DFT results

H-covered Ge(001)-2×1, reaction H* + H* → H2(g) (recombinative desorption) at neighbouring atoms of two dimers in one row (Ge-H and Sn-H), lateral cell area of 2.56 nm² by r²SCAN+rVV10 -> d(H–H) at the TS (bond formed) 1.01 Å, R(Ge-H) in the transition-state geometry, bond broken 1.82 Å, R(Sn-H) in the transition-state geometry, bond broken 2.03 Å, lower bound on the imaginary mode frequency at the first-order saddle point 618 1/cm